Calculated properties

* Sc3Ag3Te2Se4 (C2/m): PBE0 (remark: doubtful: it includes the strain energy of another functional's geometry) energy of mixing from ScAgTe2 and ScAgSe2 in the P-3m1 structure 6.023 meV/atom